Simulation summary

At the CCSD(T)//ωB97X-D3(BJ) level, dissociative electron ionisation of isolated Rh(OH) (products: Rh, OH⁺, 2 e⁻) (remark: not checked against measurements; a ground state's spin is unsure; an atom's spin-orbit lowering may be too small) shows a thermochemical onset at 0 K of 15.94 eV.
According to CCSD(T)//ωB97X-D3(BJ), the gas-phase ion-pair formation e⁻ + PbH → Pb⁺ + H⁻ + e⁻ (remark: not checked against measurements) has a thermochemical onset at 0 K of 8.20 eV.
At the r2SCAN-D4//ωB97X-D3(BJ) level, the gas-phase ion-pair formation e⁻ + CF2ClI → CF2Cl⁺ + I⁻ + e⁻ (remark: not checked against measurements) shows a thermochemical onset at 0 K of 7.51 eV.
At the r2SCAN-D4//ωB97X-D3(BJ) level, the reaction MnOCl₂(g) + e⁻ → MnOCl⁺(g, rearranged) + Cl⁻(g) + e⁻ (remark: not checked against measurements; a ground state's spin is unsure) shows a thermochemical onset at 0 K of 10.14 eV.
At the ωB97M-V//ωB97X-D3(BJ) level, the gas-phase dissociative ionization e⁻ + SiOF(OH) → SiO(OH) + F⁺ + 2 e⁻ (remark: not checked against measurements) shows a thermochemical onset at 0 K of 23.74 eV.
At the PBE0-D3(BJ)//ωB97X-D3(BJ) level, the NiCl⁻ + O dissociation channel of electron attachment to an isolated NiOCl molecule (remark: not checked against measurements; a ground state's spin is unsure) shows a thermochemical onset at 0 K of 2.07 eV.
According to B2GP-PLYP-D3(BJ)//ωB97X-D3(BJ), the TiCl(OH)⁻ + Cl dissociation channel of electron attachment to an isolated TiCl₂(OH) molecule (remark: not checked against measurements; spin-contaminated) has a thermochemical onset at 0 K of 3.96 eV.
According to CCSD(T)//ωB97X-D3(BJ), the OsCl + O⁻ channel of DEA to gaseous OsOCl (remark: not checked against measurements; some of this molecule's thresholds have a large triples correction) has a thermochemical onset at 0 K of 4.74 eV.